Calculations on the reaction O-H* + O-SiF3* → (O)2SiF2* + HF (later ligand exchange; following O-H* + SiF4 → O-SiF3* + HF; the grafted Si is bonded to one O of the surface) on amorphous SiO2 with 4.1×10¹⁴ OH/cm² (slab model with a 1.45 nm² lateral cell) with transition-state theory on RPBE//r2SCAN+rVV10 (remark: r2SCAN+rVV10 missed its lab check on barriers; a higher saddle may lie on the way; one patch of a glass that a learned potential made) yield a base-10 logarithm of the barrier-crossing rate constant in s⁻¹ at 100 °C of -4.3, a base-10 logarithm of the barrier-crossing rate constant in s⁻¹ at 200 °C of -1.1, a base-10 logarithm of the barrier-crossing rate constant in s⁻¹ at 300 °C of 0.9 and a base-10 logarithm of the barrier-crossing rate constant in s⁻¹ at 400 °C of 2.4.

Calculations on the reaction AsH2* + H* → AsH* + H2(g) (elimination from an adsorbed fragment; the group's H leaves with the other site's H) at the two atoms of one dimer (Ge-AsH2 and Ge-H) on otherwise H-passivated Ge(001)-2×1 surface (slab model with a 2.56 nm² lateral cell) with transition-state theory on RPBE//r2SCAN+rVV10 (remark: not checked against measurements) yield a base-10 logarithm of the barrier-crossing rate constant in s⁻¹ at 300 °C of 1.1, a base-10 logarithm of the barrier-crossing rate constant in s⁻¹ at 400 °C of 3.1 and a base-10 logarithm of the barrier-crossing rate constant in s⁻¹ at 500 °C of 4.5.

With transition-state theory on HSE06-D3(BJ)//r2SCAN+rVV10, we obtain for the reaction O-H* + O-In(OH)2* → (O)2In(OH)* + H2O (condensation; following O-H* + InMe3 → O-InMe2* + CH4 and then O-InMe2* + H2O → O-InMe(OH)* + CH4 and then O-InMe(OH)* + H2O → O-In(OH)2* + CH4; the grafted In is bonded to one O and two OH of the surface) on hydroxylated α-Al2O3(0001), with 15.3 bridging OH per nm² (1.37 nm² cell) (remark: not checked against measurements; the products lie above the transition state) a common logarithm of the barrier-crossing rate coefficient in s⁻¹ at 100 °C of 3.5, a common logarithm of the barrier-crossing rate coefficient in s⁻¹ at 200 °C of 5.4, a common logarithm of the barrier-crossing rate coefficient in s⁻¹ at 300 °C of 6.7 and a common logarithm of the barrier-crossing rate coefficient in s⁻¹ at 400 °C of 7.6.

With transition-state theory on HSE06-D3(BJ)//r2SCAN+rVV10 with a ωB97M-V cluster correction, we obtain for the reaction GeCl3* + H* → GeCl2* + HCl(g) (elimination from an adsorbed fragment; the group's Cl leaves with the other site's H) at two bonded surface atoms (Si-GeCl3 and Si-H) on otherwise hydrogen-covered (110) surface of silicon (simulation box cross-sectional area: 1.25 nm2) (remark: not checked against measurements; the saddle may be that of another motion) a common logarithm of the barrier-crossing rate coefficient in s⁻¹ at 400 °C of -5.0, a common logarithm of the barrier-crossing rate coefficient in s⁻¹ at 600 °C of -0.5, a common logarithm of the barrier-crossing rate coefficient in s⁻¹ at 800 °C of 2.3 and a common logarithm of the barrier-crossing rate coefficient in s⁻¹ at 1000 °C of 4.2.

Calculations on the etch step (*N)2GeF2 + HF(g) + H2O(g) → (*N)GeF3···*NH + H2O(g) (HF adding across the Ge-N back bond, with H2O as the proton's relay; once the site has reacted with 1 HF; Ge in place of the reacting Si atom; the site also has a dative bond to *NH2) on β-phase Si3N4 (0001) surface functionalized with NH2 at 6.0 groups/nm² and NH at 6.0 groups/nm² (simulation box with 1.50 nm² in-plane area) with transition-state theory on r2SCAN+rVV10 (remark: this method missed its lab check on barriers; a higher saddle may lie on the way) yield a log10 of the rate constant in s⁻¹ for reaction from the adsorbed state at 25 °C of -2.0, a log10 of the rate constant in s⁻¹ for reaction from the adsorbed state at 250 °C of 4.3 and a log10 of the rate constant in s⁻¹ for reaction from the adsorbed state at 600 °C of 7.6.